DFT results

At the r²SCAN+rVV10 level, a free-standing (0001) film of 4 cation layers cut from wurtzite (P63mc) AlN (bare, faces named by its polarization as cut) (remark: not checked against measurements; the film left that phase as it relaxed, and what it became depends on the search) shows an excess stress per surface in the direction of the 3.10 Å cell edge (positive values tensile) of -12.32 N/m, a half the slab's total excess 2D stress perpendicular to the 3.10 Å lattice vector (tensile positive) of -12.32 N/m and a magnitude of the excess shear stress per face along the 3.10 Å cell edge of 0.00 N/m.